DFT results

When the recoil ejection of WH from the surface of pristine W(110) after an uptake of 10.6 H atoms nm⁻² (kick along the outward normal to the group WH as a whole with ligands that it shared with its neighbours, which has 10 W-W, 2 W-H and 2 H-W bonds to the surface and whose W lies 1.06 Å below the highest atom, 0.85 nm² cell at 0 K, one trajectory after a recoil of 11.46 eV, the departing fragment being the kicked atoms with any ligands that hung on them, less any that have broken away) is calculated with r²SCAN molecular dynamics, the force opposing the fragment's departure at 16.19 fs is 4.07 eV/Å, the force opposing the fragment's departure at 31.59 fs is 4.00 eV/Å, the force opposing the fragment's departure at 50.38 fs is 3.94 eV/Å, the force opposing the fragment's departure at 70.54 fs is 3.93 eV/Å, the force opposing the fragment's departure at 96.57 fs is 2.42 eV/Å and the force opposing the fragment's departure at 129.9 fs is 1.47 eV/Å.
When the recoil ejection of H3O from the surface of amorphous HfO2 with 6.7 OH per nm², then modified (added HCl: 6.7 per nm²) (kick along the outward normal to the group H3O as a whole, which has no covalent bonds to the surface and whose O lies 0.41 Å below the highest atom, 1.19 nm² cell at 0 K, one trajectory after a recoil of 3.361 eV, the departing fragment being the kicked atoms with any ligands that hung on them, less any that have broken away) is calculated with r²SCAN molecular dynamics (remark: may be off, as the trajectory didn't conserve energy well; a learned potential made the glass), the force opposing the fragment's departure at 102.64 fs is 4.29 eV/Å and the force opposing the fragment's departure at 126.38 fs is -0.74 eV/Å.
When the recoil ejection of Ga from the surface of GaN(0001) with 75% of a monolayer of Cl, counted per top Ga atom (kick along the outward normal to the Ga atom, which has 3 Ga-N and 2 Ga-Cl bonds to the surface and lies 2.12 Å below the highest atom, 1.05 nm² cell at 0 K, one trajectory after a recoil of 7.093 eV, the departing fragment being the kicked atoms with any ligands that hung on them, less any that have broken away) is calculated with r²SCAN molecular dynamics (remark: may be off, as the trajectory didn't conserve energy well), the force opposing the fragment's departure at 219.34 fs is 0.38 eV/Å, the force opposing the fragment's departure at 373.72 fs is -1.09 eV/Å, the force opposing the fragment's departure at 424.24 fs is 1.80 eV/Å and the force opposing the fragment's departure at 488.8 fs is -0.69 eV/Å.
We ran r²SCAN molecular dynamics on the recoil ejection of ZrF from the surface of fluorinated monoclinic ZrO2(001) with 7.5 bridging F per nm² (kick along the outward normal to the group ZrF as a whole with ligands that it shared with its neighbours, which has 4 Zr-O, 1 Zr-F and 1 F-Zr bonds to the surface and whose Zr lies 1.14 Å below the highest atom, 1.07 nm² cell at 0 K, one trajectory after a recoil of 12.28 eV, the departing fragment being the kicked atoms with any ligands that hung on them, less any that have broken away) (remark: may be off, as the trajectory didn't conserve energy well) and found that its force opposing the fragment's departure at 149.72 fs is 1.86 eV/Å and its force opposing the fragment's departure at 212.71 fs is -0.11 eV/Å.